| compound | space group | system | method | surface energy [J/m²] |
|---|---|---|---|---|
| InGa$_{2}$AlSb$_{4}$ | P3m1, No. 156 | (11-20) face, 8.8 Å thick film | DFT-PBEsol | 0.5 |